Computed values

crystal  case  functional  remark  quadrupole coupling C_Q of ¹¹⁵In [MHz]
low-density amorphous InGaZnO4 (4.75 g/cm³)  In atom (bonded to 5 O at 2.10 to 2.52 Å), pristine structure from quench run 1  LAK on r2SCAN geometries  such values missed their lab check, which had only other elements; a learned potential made the glass; the sign means little, as η is near 1  -125